{"compound": "dried amorphous SiO2 substrate with exposed, strained silicon sites and 1.4 × 10¹⁴ free OH groups per cm²", "system": "surface Si atom (bonded to 4 O, and to F of the adsorbate; 1.5 Å below the adsorbate-free surface's top heavy atom) beside intact adsorbed XeF2, areal coverage of 0.69 per square nanometer", "method": "r2SCAN ΔSCF on r2SCAN+rVV10 geometries", "remark": "its lab check passed, but had no case like this; one small patch, and a learned potential made the glass; the surface is metastable, as it has a lower form; at best metastable, as a reacted form is lower", "Si 2p3/2 binding energy (referenced to the vacuum level of the adsorbate-free surface, calibrated to one measured line) [eV]": 109.64, "EB(Si 2p3/2) − EB(substrate Si 2p3/2) [eV]": 0.83, "initial-state component of the Si 2p3/2 binding energy shift with respect to the substrate line [eV]": 1.00, "final-state contribution to the Si 2p3/2 core-level shift relative to the substrate peak [eV]": -0.17}
{"compound": "clean Si(100)-p(2×2) with buckled dimers", "system": "surface Si atom (bonded to H and 3 Si; 0.2 Å below the adsorbate-free surface's top heavy atom) beside reacted HBr (split into Br (on Si) and H (on Si)), areal coverage of 0.85 per square nanometer", "method": "r2SCAN ΔSCF on r2SCAN+rVV10 geometries", "remark": "its lab check passed, but had no case like this; other products may be lower", "Si 2p3/2 binding energy (referenced to the vacuum level of the adsorbate-free surface, calibrated to one measured line) [eV]": 104.59, "EB(Si 2p3/2) − EB(substrate Si 2p3/2) [eV]": 0.35, "initial-state component of the Si 2p3/2 binding energy shift with respect to the substrate line [eV]": 0.12, "final-state contribution to the Si 2p3/2 core-level shift relative to the substrate peak [eV]": 0.23}
{"compound": "β-Si3N4(0001) (6.0 NH2/nm², 6.0 NH/nm²)", "system": "Si atom (in ClHSi; bonded to H and Cl, and to N of the surface) of the adsorbed product of the step N-SiH2Cl* + H → N-SiHCl* + H2 (earlier: SiH2Cl2 binds at N-H and loses Cl as HCl), areal coverage of 0.67 per square nanometer", "method": "HSE06 ΔSCF on r2SCAN+rVV10 geometries", "remark": "its lab check passed, but had no case like this; the product may have lower forms; less sure, as electrons probably drifted into a level that the hole pulls down", "Si 2p3/2 binding energy (referenced to the vacuum level of the adsorbate-free surface, calibrated to one measured line) [eV]": 105.69, "EB(Si 2p3/2) − EB(substrate Si 2p3/2) [eV]": 1.01}
{"compound": "(111)-oriented CoSi2 with a bare surface ending in the atomic planes Si, Co, Si", "system": "Si atom (bonded to 2 H and 2 N) of intact adsorbed SiH2(NHtBu)2, areal coverage of 0.91 per square nanometer", "method": "r2SCAN ΔSCF on r2SCAN+rVV10 geometries", "remark": "its lab check passed, but had no case like this; at best metastable, as a reacted form is lower", "Si 2p3/2 core-level binding energy relative to EF (calibrated against one experimental peak) [eV]": 101.05, "EB(Si 2p3/2) − EB(substrate Si 2p3/2) [eV]": 1.66, "initial-state component of the Si 2p3/2 binding energy shift with respect to the substrate line [eV]": 0.23, "final-state contribution to the Si 2p3/2 core-level shift relative to the substrate peak [eV]": 1.43}
{"compound": "bare (010) surface of NiSi (space group Pnma, b < a and b < c)", "system": "surface Si atom (bonded to 4 Ni and Si, and to Br of the adsorbate; 0.1 Å above the adsorbate-free surface's top heavy atom) beside reacted SiBr4 (split into Br3Si (on Ni and Si) and Br (on Si)), areal coverage of 0.89 per square nanometer", "method": "PBEsol ΔSCF on r2SCAN+rVV10 geometries", "remark": "its lab check passed, but had no case like this; the thin slab distorts; the surface is metastable, as it has a lower form; other products may be lower", "Si 2p3/2 core-level binding energy relative to EF (calibrated against one experimental peak) [eV]": 99.95, "EB(Si 2p3/2) − EB(substrate Si 2p3/2) [eV]": 0.18}